Computed values

We ran optB86b-vdW on ZrNbN$_{2}$ in R-3m and found that its N(E) within ~0.4 eV of E$_{F}$ is 0.367 states/eV per atom.

We ran DFT-PBE on wurtzite BN (+2.4% isotropic strain within the (0001) plane) and found that its lowest q = 0 optical phonon frequency ν$_{opt}$ (minus sign if imaginary) is 468.9 1/cm.